First-principles data

1. CaBiPO$_6$ [P312]: r2SCAN meta-GGA calculated smallest valence-to-conduction band gap at the same k-point 2.171 eV
2. Y$_3$GaSe$_4$S$_2$ [P1], +3.6% biaxial strain in the (001) plane, other dimensions held: HSE06 hybrid DFT calculated smallest valence-to-conduction band gap at the same k-point 2.672 eV
3. rhombohedral lanthanum oxyfluoride: rev-vdW-DF2 calculated smallest valence-to-conduction band gap at the same k-point 4.301 eV
4. GaAlSb$_2$ [Pmm2]: B1WC calculated smallest valence-to-conduction band gap at the same k-point 1.265 eV
5. LaAuSe$_2$ [Pc]: HSE06 hybrid DFT calculated smallest valence-to-conduction band gap at the same k-point 2.768 eV
6. AgCN (silver cyanide) [R3m], +0.5% biaxial strain in the (11-20) plane: evGW0@r2SCAN calculated smallest valence-to-conduction band gap at the same k-point 6.596 eV
7. In$_5$Ga$_3$Se$_8$ [P3m1], +1% uniaxial strain along [11-20]: HSE06@PBE calculated smallest valence-to-conduction band gap at the same k-point 1.026 eV
8. C9H7N5 [P-1]: r2SCAN+D3(BJ)-ATM calculated smallest valence-to-conduction band gap at the same k-point 3.943 eV
9. C$_5$H$_5$Br$_5$ [P2$_1$/c], at 2 GPa: v2-sregTM calculated smallest valence-to-conduction band gap at the same k-point 3.672 eV
10. MgHg$_4$S$_5$ [P3m1], -3% uniaxial strain along [1-100]: r2SCAN meta-GGA (remark: doubtful: the gap is so narrow that the bands may be crossed or inverted) calculated smallest valence-to-conduction band gap at the same k-point 0.073 eV
11. Ag$_3$AlGa$_2$S$_6$ [P31c], +0.8% uniaxial strain along [11-20]: r2SCAN+rVV10 calculated smallest valence-to-conduction band gap at the same k-point 1.621 eV
12. BiInCs2I6 [Fm-3m, no. 225], biaxially strained by +1.5% in the (111) plane: GW (G₀W₀@r2SCAN) calculated smallest valence-to-conduction band gap at the same k-point 1.276 eV
13. H$_6$InGaN$_2$F$_6$ [Cm], +2% biaxial strain in the (001) plane, other dimensions held: r2SCAN meta-GGA calculated smallest valence-to-conduction band gap at the same k-point 5.522 eV
14. La$_2$Si$_2$O$_7$ (lanthanum disilicate) [C2/m]: HSE06 hybrid DFT calculated smallest valence-to-conduction band gap at the same k-point 6.335 eV
15. Ag$_3$TeSe$_3$Br [R3m]: HSE06 hybrid DFT calculated smallest valence-to-conduction band gap at the same k-point 1.895 eV
16. TiSeHBr [R3m]: evGW0@r2SCAN calculated smallest valence-to-conduction band gap at the same k-point 2.539 eV